Within LAK on r2SCAN geometries, an In atom (bonded to 5 O at 2.00 to 2.48 Å) in amorphous phase of InGaZnO4 (270 K/ps quench) (no defects, quench #6) (remark: such values missed their lab check, which had only other elements; a learned potential made the glass) is found to have a quadrupole coupling C_Q of ¹¹⁵In of 361 MHz. An In atom (bonded to 6 O; 3.72 Å from the defect) at interstitial H (charge -1; as H on metal; nearest metals Ga at 1.5 Å, Ga at 3.0 Å, In at 3.0 Å, Ga at 3.1 Å and Ga at 3.2 Å) in amorphous In-Ga oxide (In:Ga = 3:1) was studied in LAK on r2SCAN geometries (remark: such values missed their lab check, which had only other elements; a learned potential made the glass; usually not the lowest form at this charge), where its quadrupole coupling C_Q of ¹¹⁵In equals -309 MHz. Within r²SCAN, an In atom (bonded to 6 O; to 5 O without the defect; 2.64 Å from the defect) at interstitial H (charge -1; as a hydroxyl; nearest metals Zn at 2.5 Å, Zn at 2.5 Å, Zn at 2.6 Å, In at 2.6 Å and In at 2.6 Å) in non-crystalline In-Zn oxide of metal composition In:Zn = 1:1 (remark: such values missed their lab check, which had only other elements; a learned potential made the glass; metals trap two of the electrons, and in HSE06 such forms are almost never as stable as charge +1; the sign means little, as η is near 1) is found to have a quadrupole coupling C_Q of ¹¹⁵In of 82 MHz and a field-gradient asymmetry η of 0.90. Within r²SCAN, an In atom (bonded to 6 O; 3.39 Å from the defect) at interstitial H (charge -1; as H on metal; nearest metals In at 1.8 Å, In at 2.0 Å, In at 2.8 Å, In at 3.0 Å and In at 3.4 Å) in a-InGaZnO (In:Ga:Zn = 3:1:2) (remark: such values missed their lab check, which had only other elements; a learned potential made the glass; usually not the lowest form at this charge; includes a lasting rearrangement of the glass) is found to have a quadrupole coupling C_Q of ¹¹⁵In of 208 MHz and a field-gradient asymmetry η of 0.51. Within LAK on r2SCAN geometries, an In atom (bonded to 6 O at 2.05 to 2.49 Å) in a-InGaZnO (In:Ga:Zn = 10:1:1) (no defects, quench #4) (remark: such values missed their lab check, which had only other elements; a learned potential made the glass) is found to have a quadrupole coupling C_Q of ¹¹⁵In of -201 MHz. An In atom (bonded to 6 O; 2.64 Å from the defect) at interstitial H (charge -1; as H on metal; nearest metals Zn at 1.7 Å, Zn at 1.7 Å, In at 2.6 Å, Zn at 2.8 Å and Zn at 3.0 Å) in non-crystalline In-Zn oxide of metal composition In:Zn = 1:3 was studied in HSE06 on r2SCAN geometries (remark: such values missed their lab check, which had only other elements; a learned potential made the glass; usually not the lowest form at this charge; includes a lasting rearrangement of the glass; the sign means little, as η is near 1), where its quadrupole coupling C_Q of ¹¹⁵In equals -210 MHz. Within r2SCAN with semicore states, an In atom (bonded to 6 O at 2.09 to 2.37 Å) in amorphous In-Ga-Zn oxide (In:Ga:Zn = 5:1:3) (defect-free, quenched sample 4) (remark: such values missed their lab check, which had only other elements; a learned potential made the glass) is found to have a quadrupole coupling C_Q of ¹¹⁵In of 239 MHz. An In atom (bonded to 5 O; 2.61 Å from the defect) at an O vacancy holding two H (charge +2; as one H on metal and a hydroxyl; the missing O was bonded to 1 In and 3 Zn; nearest metals Zn at 1.7 Å, Zn at 2.2 Å, Zn at 2.2 Å, In at 2.5 Å and Zn at 3.0 Å) in a-InGaZnO (In:Ga:Zn = 2:1:3) was studied in LAK on r2SCAN geometries (remark: such values missed their lab check, which had only other elements; a learned potential made the glass), where its quadrupole coupling C_Q of ¹¹⁵In equals -219 MHz.